Compound & Space group & System & Method & Calculated band gap [eV] & experiment \\
\hline
MgSiO$_3$ & Ibam & - & RS-DDH & 8.5 & MgSiO3 (enstatite, Pbca): band gap = 8.8 eV (300 K, normal-incidence specular reflectance) \\
TaNb$_2$IrNi$_2$ & I4/mmm & - & HISS & 0.0 & - \\
InGaAlVAs$_4$ & Pm & - & PBEsol+SOC & 0.0 & - \\
RbLiHgTe$_2$ & I-4m2 & - & HSE06 & 1.4 & - \\
Zn2AsBr & No. 115 & lattice fixed to that of Zn2PBr & HSE06 & 2.0 & - \\
Sr3SSe2 & Immm & - & rev-vdW-DF2 & 2.2 & - \\
ordered Hf$_{0.5}$Zr$_{0.5}$Si & Amm2 & - & HSE06 & 0.0 & - \\
ordered Mg$_{0.5}$Cd$_{0.5}$O & Pmmn & - & HSE06 & 2.5 & - \\
RbZnSbI6 & P312 & - & SCAN & 2.5 & - \\
RbZn$_5$ & P6/mmm & - & HSE06 & 0.0 & - \\
NaSnBr3 & Cmc21 & +1.5% biaxial strain in the (010) plane & HSE06 & 3.0 & - \\
In6NP4As & P3m1 & - & PBEsol & 0.0 & - \\